Simulation summary

Formula	Symmetry	Theory	Remark	Formation energy [eV/atom]	experiment
CrFeIr$_2$ intermetallic	P2/m	PET-OMat-S (machine-learned potential)	-	-0.16	-
zirconium hafnium nitride ZrHf$_3$N$_4$	Cmmm	MACE-MPA-0 (machine-learned potential)	-	-1.80	-
YRhH6	R-3m	MS2	doubtful: it includes the strain energy of another functional's geometry	-0.43	-
aluminum phosphide AlP	P6$_3$/mmc	hybrid DFT (HSE06)	-	-0.42	AlP (F-43m): formation enthalpy -166.5 kJ/mol, or -0.8628 eV/atom (single crystal, 298 K)
lithium aluminum hydride Li$_2$AlH$_5$	P4/mmm	RPA@r2SCAN	-	-0.14	-
HgSnS	Cmcm	rev-vdW-DF2	-	-0.33	-
Al$_7$N$_2$P$_5$	I$\bar{4}$m2	SG4	-	-0.56	-
CsRbMnCl4Br2	I-4m2	PET-OMat-S (machine-learned potential)	-	-1.54	-